Simulation summary

DFT (r2SCAN) run on Be1 Ge1 N2 (Pca2_1, no. 29) finished: total magnetic moment per atom = 0.00 μB per atom